Simulation summary

Within DFT-r2SCAN, KAlTe2 (space group C2/c) (remark: without LO-TO splitting) is found to have an ω_max(Γ) of 355 1/cm. Within DFT-HSE06, ordered Ba0.75Sr0.25GaSi (space group P-6m2) (remark: without LO-TO splitting) is found to have an ω_max(Γ) of 360 1/cm.